PBEsol gives CdZn4SeTe4 (space group R3m) a bulk elastic modulus of 50 GPa. r2SCAN gives BaSrCa2Cu2N2 (space group Amm2) a bulk elastic modulus of 45 GPa.